ordered Cd$_{0.875}$Hg$_{0.125}$S$_{0.875}$Se$_{0.125}$ in R3m, No. 160, +2% [0001] uniaxial strain | PBEsol | mean atomic volume: 25.5 Å³/atom
CuIn2BiSe2 in I-4m2 | PBEsol | G$_{VRH}$: 14.72 GPa | Hill Young's modulus E$_H$: 40.22 GPa | elastic stiffness coefficient c$_{11}$: 77.62 GPa | elastic stiffness coefficient c$_{12}$: 33.85 GPa | elastic stiffness coefficient c$_{13}$: 43.05 GPa | elastic stiffness coefficient c$_{33}$: 58.13 GPa
In$_3$P$_2$Sb in I4/mmm, No. 139, P = 1 GPa | HISS | mean atomic volume: 22.6 Å³/atom
crystalline borazine (BNH$_2$), P = 0.5 GPa | PET-MAD-S 1.6+D3(BJ) (machine-learned potential) | lowest zone-centre optic mode frequency (negative when imaginary): 50.34 cm⁻¹